Calculated properties

HSE06 hybrid DFT gives Zr2VB4 in Immm a DOS within ~0.2 eV of EF of 0.365 states/eV per atom.
r2SCAN+D3(BJ)-ATM predicts that ordered Ba₀.₂₅Ca₀.₇₅O in Pm3̄m has a mean electronic dielectric constant ε∞ of 3.661, an isotropically averaged refractive index n(λ → ∞) of 1.913 and a birefringence (ne − no) of 0.000.
r2SCAN meta-GGA predicts that ordered Mg₀.₇₅Zn₀.₂₅O in Pmm2 (+3% biaxial strain in the (001) plane, other dimensions held) has an elastic strain energy of 18.00 meV per atom and an average in-plane stress (σxx + σyy)/2 (tensile > 0) of 8.465 GPa.
GGA-PBEsol predicts that TlIn₃H₄Te₄ in P1 (remark: doubtful: it includes the strain energy of another functional's geometry) has an E_form of -0.12 eV per atom.
B3LYP predicts that CdSc₂O₄ in P4̄2m (remark: without LO-TO splitting) has a maximum zone-center phonon frequency (no LO-TO splitting) of 653 1/cm.
HSE06 hybrid DFT gives Mg₂Zn₂SnWO₈ in C2/m a volume per atom of 11.4 Å^3/atom.
GGA-PBEsol gives MoSi2-type Au₂Al a lowest ω_opt(Γ) (< 0 if imaginary) of 91.96 1/cm.
HISS gives gamma′-Ni₃Al (+2.4% biaxial strain in the (110) plane) a volume per atom of 11.4 Å^3/atom.
Experiment gives unstrained Li2MnSnSe4 (orthorhombic) a band gap of 2.03 eV. RS-DDH predicts that Li2MnSnSe4 in I-4 (-3% biaxial strain in the (001) plane) has a calculated E_gap of 2.56 eV.
GGA-PBEsol predicts that Sn₂Ge₄Se₂Te₃S in Cm has a mean Te–neighbor distance (3 nearest neighbors) of 2.843 Å and a mean S–neighbor distance (3 nearest neighbors) of 2.585 Å.
r2SCAN meta-GGA gives TaNbRh₂Pt₂Zn₂ in C222 a volume per atom of 14.9 Å^3/atom.
DFT-LDA gives LaPd₂Ga in P6₃/mmc (on the lattice of ScPd2Ga) a DOS within ~0.2 eV of EF of 0.445 states/eV per atom.
GGA-PBEsol predicts that MgCd2SeSTe in Cm has a lowest ω_opt(Γ) (< 0 if imaginary) of 43.60 1/cm.
rVV10 gives Te₂P₂S in R3̄m (remark: without LO-TO splitting) a maximum zone-center phonon frequency (no LO-TO splitting) of 315 1/cm.
r2SCAN meta-GGA predicts that PtGe₂ in Fm3̄m (on the lattice of PtSn2) has a nearest-neighbor distance averaged over all atoms of 2.804 Å and a mean bond length between the Ge site and its 4 nearest neighbours of 2.804 Å.
PBEsol on HSE06 bands+SOC predicts that Sc₂InAlN₄ in R3m has a 300 K electron mobility averaged over x, y and z of 236.7 cm²/(V s), a basal-plane electron mobility at 300 K of 266.2 cm²/(V s), a c-axis electron mobility at 300 K of 177.7 cm²/(V s), an average electron mobility in the strained plane at 300 K of 266.2 cm²/(V s), a cross-plane electron mobility (normal to the strained plane, 300 K) of 177.7 cm²/(V s) and a directionally averaged hole mobility at 300 K of 114.7 cm²/(V s).
PET-MAD-S 1.6 (machine-learned potential) predicts that Ti₂NbC₂Si in P6̄m2 has a lowest ω_opt(Γ) (< 0 if imaginary) of 88.24 1/cm.
r2SCAN meta-GGA predicts that Be₂CdZn₃Te₆ in P3m1 has an average electron effective mass of 0.15 m0.
r2SCAN meta-GGA predicts that MgCd₂ZnS₄ in P4̄2m has an average electron effective mass of 0.20 m0.
MS0 gives Rb₂CsIrO₆ in Fm3̄m (remark: doubtful) a hole effective mass mh* harmonically averaged over directions of 7.886 m0.
BEEF-vdW gives La₄Ga₂Sn₃Ge₃ in C2 a DOS within ~0.4 eV of EF of 0.525 states/eV per atom.
r2SCAN+D3(BJ) gives Na₂YGaS₄ in I4̄ (remark: doubtful: it relaxed to a cell whose proportions differ from the given one's by over 8%) a calculated Eg^dir of 3.443 eV.
r2SCAN meta-GGA predicts that RbK₃Zn₂As₂H₂ in Pm (-1.2% uniaxial strain along [001]) has an elastic strain energy of 0.272 meV per atom and a stress along the uniaxial loading direction (positive for tension) of -0.273 GPa.
GGA-PBEsol predicts that HfNbN₂ in P6̄m2 (1 + 1 superlattice) has a DOS within ~0.4 eV of EF of 0.346 states/eV per atom, a shear modulus (VRH average) of 175.6 GPa, a Young's modulus E in the Hill approximation of 442.1 GPa, a highest zone-center phonon frequency of the computed cell of 650.5 1/cm, an isotropically averaged Drude plasma energy of 4.394 eV and a Drude ħω_p (ab-plane component) of 3.681 eV.